Calculated properties

* the gas-phase reaction BCl2(OEt) → BCl(OEt) + Cl: PBE0-D3(BJ) B-L bond length in the reactant (L = leaving ligand, bound through Cl) 1.765 Å, total WMBO to the leaving ligand 1.12, relaxed stretching force constant of the bond being broken 322 N/m, QTAIM charge of the leaving ligand in the reactant -0.71 e, electronic bond dissociation energy without fragment relaxation 505 kJ/mol